First-principles data

Compound	Symmetry	Case	Functional	Remark	Result
Sn4PbGeSi2	Cm	+3% biaxial strain in the (001) plane	r²SCAN+SOC	-	mean density of states in a window of roughly ±0.2 eV centred on EF 0.103 states/eV per atom; elastic strain energy 14.61 meV/atom; mean in-plane stress σ∥ (positive = tensile) 2.492 GPa
CaSnS3	R-3c	-	SevenNet-0 (machine-learned potential)	without LO-TO splitting	highest optical phonon frequency at Γ 327 cm⁻¹
CsN3 (cesium azide)	P4/mmm	-	MS1	-	calculated Eg 4.2 eV
MgSnF6 (magnesium hexafluorostannate)	Fm-3m	at 8 GPa	r2SCAN	-	lowest zone-center optical phonon frequency (negative if imaginary) -114.6 cm⁻¹; orientationally averaged electronic relative permittivity εr,∞ 1.898; directionally averaged long-wavelength refractive index 1.378; extraordinary minus ordinary refractive index 0.000